DFT results

compound	space group	case	method	remark	result
In₂AlAs₂Sb	I4̄m2	external pressure of 4.5 GPa	r2SCAN	-	minimum optical phonon frequency ω_min at the Γ point (imaginary modes negative) 36.59 cm^-1; average κL at room temperature 9.157 W m-1 K-1; κ_lat ⊥ c at room temperature 10.86 W m-1 K-1; isotopically pure lattice thermal conductivity κ_pure at room temperature, averaged over x, y and z 9.180 W m-1 K-1
CuNiSn	P4₂/mmc	-	HSE06	-	minimum optical phonon frequency ω_min at the Γ point (imaginary modes negative) 56.72 cm^-1
Cu3V2O8	P-1	-	HSE06	-	minimum optical phonon frequency ω_min at the Γ point (imaginary modes negative) 83.33 cm^-1
BaRh2Sn	R-3m	-	HSE06	-	minimum optical phonon frequency ω_min at the Γ point (imaginary modes negative) 57.28 cm^-1
LaYMn₂Co₂Sb₄	C222	-	PBEsol	-	minimum optical phonon frequency ω_min at the Γ point (imaginary modes negative) -40.59 cm^-1
BaHOBr	P6₃mc	-	PBEsol	-	minimum optical phonon frequency ω_min at the Γ point (imaginary modes negative) 19.47 cm^-1; orientationally averaged electronic relative permittivity εr,∞ 3.115; mean long-wavelength refractive index 1.765; signed birefringence (nε − nω) 0.001
Ag₂ZnPbS₄	I4̄	-0.5% isotropic strain within the (001) plane	PBEsol	-	minimum optical phonon frequency ω_min at the Γ point (imaginary modes negative) 33.90 cm^-1
SrCaAgSb	F4̄3m	-	PBEsol	-	minimum optical phonon frequency ω_min at the Γ point (imaginary modes negative) 62.89 cm^-1
ordered FrZn₀.₅Cd₀.₅I₃	P3̄m1	-	r2SCAN	-	minimum optical phonon frequency ω_min at the Γ point (imaginary modes negative) 21.61 cm^-1; orientationally averaged electronic relative permittivity εr,∞ 3.811; mean long-wavelength refractive index 1.952; signed birefringence (nε − nω) 0.070
LiGaGeSeS₃	P1	-	PET-OMat-S+D3(BJ) (machine-learned potential)	-	minimum optical phonon frequency ω_min at the Γ point (imaginary modes negative) 84.53 cm^-1
Pd2AgGa2	P-3m1	-	PBEsol	-	minimum optical phonon frequency ω_min at the Γ point (imaginary modes negative) 82.49 cm^-1
InGa3P2Sb2	R3m	+4.5% shear strain between [11-20] and [1-100]	PET-OMAD-S (machine-learned potential)	-	minimum optical phonon frequency ω_min at the Γ point (imaginary modes negative) 29.20 cm^-1
Y2WN4	Fddd	-	r2SCAN	-	minimum optical phonon frequency ω_min at the Γ point (imaginary modes negative) 85.85 cm^-1; orientationally averaged electronic relative permittivity εr,∞ 6.257; mean long-wavelength refractive index 2.501
Ge₂Sn₅C	Pmm2	-	GFN1-xTB (tight binding)	doubtful: it relaxed to a cell whose proportions differ from the given one's by over 8%	minimum optical phonon frequency ω_min at the Γ point (imaginary modes negative) -208.1 cm^-1
4H hexagonal silver	-	+2.4% [112̄0] uniaxial strain	GFN1-xTB (tight binding)	-	minimum optical phonon frequency ω_min at the Γ point (imaginary modes negative) 46.04 cm^-1
AuNiS2	R-3m	-	PBEsol	-	minimum optical phonon frequency ω_min at the Γ point (imaginary modes negative) 83.10 cm^-1
Ti₂PtAl₃	P3m1	-	PBEsol	-	minimum optical phonon frequency ω_min at the Γ point (imaginary modes negative) 55.59 cm^-1
rhombohedral BTO	-	-	SevenNet-0 (machine-learned potential)	-	minimum optical phonon frequency ω_min at the Γ point (imaginary modes negative) 143.3 cm^-1
In₄Al₂N₅As	P3m1	-	PET-MAD-S 1.6 (machine-learned potential)	-	minimum optical phonon frequency ω_min at the Γ point (imaginary modes negative) 41.68 cm^-1
AgNCO	P2₁/m	-4.5% [100] uniaxial strain	PET-MAD-S 1.6+D3(BJ) (machine-learned potential)	-	minimum optical phonon frequency ω_min at the Γ point (imaginary modes negative) 37.84 cm^-1
ordered Mg₀.₆Zn₀.₄S₀.₆Se₀.₄	R3m	external pressure of 2 GPa	r2SCAN	-	minimum optical phonon frequency ω_min at the Γ point (imaginary modes negative) 33.71 cm^-1; orientationally averaged electronic relative permittivity εr,∞ 4.690; mean long-wavelength refractive index 2.166; signed birefringence (nε − nω) -0.064
CaPtN	P4/mmm	-	PET-MAD-S 1.6 (machine-learned potential)	-	minimum optical phonon frequency ω_min at the Γ point (imaginary modes negative) 140.1 cm^-1
eta-AuSn₄	Ccce	-	HSE06	-	minimum optical phonon frequency ω_min at the Γ point (imaginary modes negative) 33.41 cm^-1
ordered Ga₀.₄Al₀.₆P₀.₆As₀.₄	R3m	-	SevenNet-l3i5 (machine-learned potential)	-	minimum optical phonon frequency ω_min at the Γ point (imaginary modes negative) 49.22 cm^-1